Q: What does DFT (LDA) give for AlNiPtMg [F-43m]?
A: The lowest zone-center optical phonon frequency (negative if imaginary) is 133.3 cm⁻¹.

Task: estimate the DFT (PBEsol) result for Cu3Sc3SiSe8 [P-4] (-3.6% biaxial strain in the (001) plane).
Answer: volume per atom 23.3 Å³/atom

Q: What does DFT (PBEsol) give for Cu2Hf [P6/mmm]?
A: The lowest zone-center optical phonon frequency (negative if imaginary) is 115.6 cm⁻¹.

Q: What does DFT (r2SCAN) give for Au2TaMg [Pmmm] (remark: without LO-TO splitting)?
A: The highest Γ-point phonon frequency is 240 cm⁻¹.

Task: estimate the DFT (PBEsol) result for CoPt8 [I4/mmm] (+1.5% biaxial strain in the (001) plane, other dimensions held) (remark: without LO-TO splitting).
Answer: highest Γ-point phonon frequency 171 cm⁻¹

Q: What does DFT (PBEsol) give for Ge2BiSbSe5 [Cm] (+0.5% uniaxial strain along [100]) (remark: without LO-TO splitting)?
A: The highest Γ-point phonon frequency is 185 cm⁻¹.

Q: What does HISS give for ordered KLiSe0.5Te0.5 [P4mm]?
A: The computed direct band gap is 3.608 eV, the Hill-averaged shear modulus GH is 14.73 GPa, the Young's modulus (Voigt–Reuss–Hill average) is 36.56 GPa, the elastic modulus C11 is 47.24 GPa, the elastic modulus C12 is 9.32 GPa and the elastic modulus C13 is 15.62 GPa.

Q: What does DFT (PBEsol) give for gallium sesquitelluride [I41md] (-0.75% biaxial strain in the (001) plane)?
A: The strain energy is 0.720 meV per atom and the avg. in-plane stress (+ = tension) is -0.454 GPa.

Task: estimate the DFT (r2SCAN) result for KCu3Se2 [P-3m1].
Answer: enthalpy of formation -0.51 eV atom⁻¹

Q: What does DFT (r2SCAN) give for Ag2MgSiTe4 [I-42m] (-3% biaxial strain in the (100) plane, other dimensions held)?
A: The lowest zone-center optical phonon frequency (negative if imaginary) is 18.70 cm⁻¹.

Task: estimate the DFT (PBEsol) result for Ba2LiAuAs2 [P-6m2] (+2% biaxial strain in the (10-10) plane, other dimensions held).
Answer: density of states within about 0.2 eV of the Fermi energy 0.025 states/eV per atom, strain energy 7.072 meV per atom and avg. in-plane stress (+ = tension) 2.055 GPa

Task: estimate the hybrid DFT (HSE06) result for ZnInAsTe [R3m] (on the lattice of ZnInAsSe).
Answer: computed direct band gap 1.348 eV

Q: What does DFT (r2SCAN) give for Ba5N2S2 [C2/m]?
A: The enthalpy of formation is -1.33 eV atom⁻¹.

Task: estimate the DFT (PBEsol) result for Mg3BaTe4 [P4/mmm] (remark: without LO-TO splitting).
Answer: highest Γ-point phonon frequency 294 cm⁻¹

Task: estimate the optB86b-vdW result for CuZr3 [P4/mmm] (remark: doubtful).
Answer: average vF 2.633 10⁵ m/s

Q: What does vdW-DF2 give for B19 MoIr [Pmma] (-2% biaxial strain in the (001) plane) (remark: without LO-TO splitting)?
A: The highest Γ-point phonon frequency is 201 cm⁻¹.

Task: estimate the DFT (PBEsol) result for ordered Sc0.5In0.5N [Amm2].
Answer: lowest zone-center optical phonon frequency (negative if imaginary) 119.9 cm⁻¹

Q: What does DFT (PBEsol) give for Ca6S5Se [C2/m] (at 2 GPa)?
A: The static k value is 11.2.

Task: estimate the DFT (r2SCAN) result for D022 Pt3Ta [I4/mmm].
Answer: ρab (phonon-limited, 300 K) 14.39 uOhm cm, e-ph resistivity at room temperature (I ∥ c) 9.514 uOhm cm, electron-phonon interaction constant lambda 0.219 and electronic mean free path ℓ at room temperature 12.95 nm

Task: estimate the DFT (r2SCAN) result for Ga2AgKS4 [I-42m].
Answer: mean clamped-ion dielectric constant 5.128 and directionally averaged long-wavelength refractive index 2.264

Task: estimate the DFT (PBEsol) result for NiRh4 [Immm].
Answer: density of states within about 0.2 eV of the Fermi energy 1.507 states/eV per atom, Hill-averaged shear modulus GH 148.7 GPa, Young's modulus (Voigt–Reuss–Hill average) 379.6 GPa, Hill-averaged Poisson ratio 0.276, longitudinal wave speed cL in a polycrystal 6.314 km s⁻¹ and transverse wave speed cT in a polycrystalline solid 3.512 km s⁻¹

Task: estimate the GFN1-xTB (tight binding) result for PbGe8Si3 [P3m1] (+0.75% shear strain between [1-100] and [11-20]).
Answer: lowest zone-center optical phonon frequency (negative if imaginary) 19.89 cm⁻¹

Q: What does DFT (LDA) give for WSi3C4 [Amm2] (-1.5% biaxial strain in the (001) plane)?
A: The density of states within about 0.2 eV of the Fermi energy is 0.274 states/eV per atom.

Q: What does DFT (r2SCAN) give for InAgHg2Se4 [I-42m] (remark: without LO-TO splitting)?
A: The highest Γ-point phonon frequency is 200 cm⁻¹.